Simulation summary

- monoclinic LaCa2NaS4 [P2/m, No. 10]: r2SCAN La 5d orbital occupancy per atom 1.8, La 4f orbital occupancy per atom 0.2, barycentre of the filled part of the La 4f band referenced to the valence band edge Ev -1.09 eV, S 3p orbital occupancy per atom 5.2, barycentre of the filled part of the S 3p band referenced to the valence band edge Ev -1.40 eV
- cubic AlTaCo2 [Fm-3m, No. 225]: r2SCAN shear modulus 121 GPa, Young's modulus of elasticity 305 GPa, Poisson's coefficient ν 0.26, density 10.4 g/cm³, K 215 GPa, Ranganathan–Ostoja-Starzewski anisotropy index 0.31
- cubic AgMgP [F-43m, No. 216]: r2SCAN + SOC VB split-off energy 0.057 eV, spin splitting ΔEVB 0.00 meV, SOC-induced conduction-band spin splitting 0.00 meV
- monoclinic Zn6AuMg2 [C2/m, No. 12]: r2SCAN mean atoms-in-molecules (AIM) charge on Mg 1.55 e, mean atoms-in-molecules (AIM) charge on Au -2.12 e, mean atoms-in-molecules (AIM) charge on Zn -0.17 e
- orthorhombic AuCu2Pt3 [Fddd, No. 70]: r2SCAN imaginary dielectric function ε2 (interband only) at 0.5 eV 103, imaginary dielectric function ε2 (interband only) at 0.75 eV 83, imaginary dielectric function ε2 (interband only) at 1 eV 66, imaginary dielectric function ε2 (interband only) at 1.25 eV 58, imaginary dielectric function ε2 (interband only) at 1.5 eV 37, imaginary dielectric function ε2 (interband only) at 2 eV 21
- IrPtSb4 [P21/c], 193Ir Mössbauer spectrum: r2SCAN Ir IS vs. Ir metal -0.32 mm/s
- orthorhombic IrVB3 [Cmcm, No. 63]: r2SCAN electronic density of states N(EF) with SO coupling 0.32 per eV per atom, cohesive energy with SOC 6.38 eV per atom
- Na2Tl3GaI6 [C2/m]: r2SCAN+rVV10 hull distance 46 meV/atom, cohesive energy of the solid 2.64 eV per atom, density 5.49 g/cm³, formation energy with SOC -0.832 eV per atom
- rhombohedral Au2Rb6OF [R-3m, No. 166]: r2SCAN+rVV10 Rb–O nearest-neighbor distance 2.65 Å, Rb–F nearest-neighbor distance 2.73 Å, Rb–Au nearest-neighbor distance 3.80 Å
- tetragonal Zn5Ir3 [I4/mmm, No. 139]: r2SCAN hyperbolic window width 0.00 eV, average interband contribution to Im(ε) in the 800–2500 nm range 32
- triclinic AuHgAg2I6 [P1, No. 1]: r2SCAN+rVV10 size of the spin moment per gold atom with spin-orbit interaction included 0.24 Bohr magnetons
- tetragonal Zn2HfGe [P4/mmm, No. 123]: r2SCAN magnitude of e²qQ/h at the Zn site 14.4 MHz, highest Zn NQR frequency 3.84 MHz, EFG tensor eigenvalue Vzz for Ge 15.2 ×10²¹ V/m², quadrupole asymmetry parameter for germanium 0.00, magnitude of e²qQ/h at the Ge site 71.9 MHz, highest Ge NQR frequency 12.0 MHz